Computed values

When tetragonal Ga2GeSe (space group I-42d) is calculated with PBEsol, the elastic Debye temperature θD is 289.2 K.
We ran r²SCAN on trigonal BaCaZn2In2 (space group P-3m1) and found that its DOS within ~0.2 eV of EF is 0.381 states/eV per atom.
When tetragonal SrAlSn3 (space group I4mm) is calculated with SOGGA11, the volume per atom is 30.4 Å3/atom.
When TlInSe2O6F2 (space group Pm) is calculated with r²SCAN+D3(BJ)-ATM, the electron effective mass m* is 0.63 m_0.